Computed values

Formula & Symmetry & Case & Functional & Remark & Result \\
\hline
wurtzite ZnO containing 8.33 at.% cadmium relative to total cations & - & (0001) thin film, in-plane biaxial strain -3%, one Zn44Cd4O48 quasirandom supercell, homogeneous ferroelectric switching along the path through the planar h-BN-like configuration & HSE06 on r2SCAN+rVV10 geometries & - & calculated VBM–CBM gap (at the transition state) 2.3 eV \\
Ir(111)-(2×2) with 0.25 ML of O in fcc sites & - & Cl atom (bonded to Ge; 2.1 Å above the adsorbate-free surface's top heavy atom; one of 2 alike) of intact adsorbed GeCl4, adsorbed at a surface density of 0.98 × 10¹⁴ per cm² & PBEsol ΔSCF on r2SCAN+rVV10 geometries & not checked against measurements; at best metastable, as a reacted form is lower & BE(Cl 2p3/2) + Φ(adsorbate-free surface) − BE(Cl 2p3/2, Cl bonded to Ge in GeCl4 gas) -2.52 eV \\
GaAs & - & Ga_As–Ga_As center, charge 0, spin 1, about Cs symmetry, nucleus: As with 4 Ga at 2.45 to 2.48 Å, 3.92 Å from the atom with the most spin, mean of 2 alike & r2SCAN on HSE06 geometries & the ground state is unsure; the isotropic part lacks core polarization; in a test radical the isotropic part was over 25% off the all-electron value & A_iso(⁷⁵As) 22.0 MHz; b(⁷⁵As) (anisotropic hf term, A∥ = a + 2b) 7.32 MHz \\
Ru(0001) with 1 ML of H in fcc sites & - & C atom (in C16H41HfN4, which has no bond to the surface; bonded to 3 H and C; one of 8 alike) of reacted Hf(NEt2)4 (turned into C16H41HfN4 (with H from the slab, with no bond to the surface)), adsorbed at a surface density of 0.63 × 10¹⁴ per cm² & r2SCAN ΔSCF on r2SCAN+rVV10 geometries & not checked against measurements; other products may be lower & initial-state part of the C 1s shift (relative to C bonded to 3 H and C in gaseous Hf(NEt2)4, after adding the adsorbate-free surface's work function) 1.57 eV \\
Mo2C & Pbcn & Y_Mo, chemical potentials bounded by the elemental phases or spontaneous vacancy formation, competing compounds not considered & DFT-r2SCAN & not checked against measurements & solution energy of Y under Mo-rich conditions, relative to bulk Y 0.53 eV; solution energy of Y under C-rich conditions, relative to bulk Y 0.28 eV \\
AlN & - & Cr_Al, neutral charge state, spin moment 3 μB, defect density 1×10²⁰ cm⁻³, orientationally averaged & r2SCAN + T-matrix and Boltzmann transport & this method missed its lab check; leaves out scattering by the defect's spin or reorientation & lattice thermal conductivity at 300 K with defect scattering from the mass difference only 242 W/(m·K); lattice thermal conductivity κL at 300 K including only the force-constant perturbation of the defect 173 W/(m·K) \\
3C-SiC & F-43m & interstitial Si, 3C polytype, charge +2, Td symmetry & PBEsol at r2SCAN's lattice & the ground state's spin is unsure; another spin is lower in r2SCAN & average distance between the defect Si atom and 4 neighboring C atoms 1.836 angstrom \\
monoclinic HfO2 & P21/c & Ta_Hf–La_Hf center, charge +1, spin 1/2, about C1 symmetry, nucleus: Hf with 7 O at 2.00 to 2.42 Å, 2.09 Å from the atom with the most spin & PBEsol on HSE06 geometries & - & site spin magnetisation (Voronoi-cell integration) -0.009 electrons \\